crystal  space group  case  theory  remark  formation energy [eV atom⁻¹]  measured
scheelite-type silver perrhenate  -  -  PW91  doubtful: it includes the strain energy of another functional's geometry  -1.33  formation enthalpy -176 kcal/mol, or -1.27 eV/atom (298 K)
Ge7C  P-43m  -  DFT-PBE  -  0.30  -
In2Ga3Sb5  Imm2  -  DFT-r2SCAN  -  -0.22  -
MgCdSeS  Cm  -  DFT-PBEsol  -  -0.96  -
SiGeO4  P21  -  DFT (LDA)  doubtful: it includes the strain energy of another functional's geometry  -2.48  -
Tl2Te5  I4/m  -  SCAN  -  -0.05  -
K2RbAu3Sb2  R3m  -  DFT-PBEsol  -  -0.40  -
HfTiNb2O8  Cm  -  PBE+rVV10L  doubtful: it includes the strain energy of another functional's geometry  -2.97  -
GaSBr  Pmmn  -  rev-vdW-DF2  -  -0.80  -
pyrite-type ruthenium ditelluride  -  -  PET-OMAD-S (machine-learned potential)  -  -0.32  formation enthalpy -179 kJ/mol (pyrite type, 298 K)
strontium chloride  P-62m  -  MACE-MPA-0 (machine-learned potential)  -  -2.58  SrCl2 (cubic, Fm-3m): formation enthalpy -828.9 kJ/mol (298 K)
ScHfSi  P63/mmc  -  DFT-PBEsol  -  -0.56  -
CsRbPb2Cl3IBr2  Pmm2  -  MACE-MPA-0 (machine-learned potential)  -  -1.47  -
Cu2InAlO4  C2/m  -  DFT-PBE  -  -1.55  -
Cs3KCl2I2  I4/mmm  -  DFT-r2SCAN  -  -1.99  -
Y4BiSb3  Pm-3m  -  DFT-r2SCAN  -  -1.35  -
FeCoSi4  C2/m  -  WC  doubtful: it includes the strain energy of another functional's geometry  -0.44  -
tetragonal ZrOS  P4/nmm  -  DFT-PBEsol  -  -2.63  -
Ga2TeSe  Cm  -  DFT (LDA)  doubtful: it includes the strain energy of another functional's geometry  -0.42  -
ScBS2O  Cc  -  DFT (LDA)  -  -1.95  -
HfTi2N3  I4/mmm  -  DFT-PBEsol  -  -1.94  -
In3GaS4  -  sheet  DFT (LDA)  doubtful: it includes the strain energy of another functional's geometry  -0.59  -
alpha-potassium borohydride  F-43m  -  DFT (LDA)  -  -0.52  formation enthalpy -227 kJ/mol (cubic, 298 K)
NbSbF  R3m  -  DFT-PBE  doubtful: it includes the strain energy of another functional's geometry  -1.02  -